Simulation summary

With DFT-PBE, we obtain for a sheet of Hf2ZrSe6 a hole mass (harmonic mean over directions) of 0.153 m_e. Calculations on BiMnO2S (space group P4mm) with MACE-MPA-0 (machine-learned potential) (remark: doubtful: it relaxed to a cell whose proportions differ from the given one's by over 8%) yield a lowest optical phonon at the zone centre (negative if imaginary) of 77.61 cm⁻¹. With DFT-PBE, we obtain for Nb2CN (space group P4/mmm) (strained +1.5% in shear between [110] and [001]) a mean Fermi velocity of 7.741 10⁵ m/s, an energy relative to the unstrained cell of 1.059 meV/atom and a shear stress of 2.034 GPa. With r²SCAN+rVV10, we obtain for ZnSiN2 (space group R3m) a calculated band gap of 1.1 eV.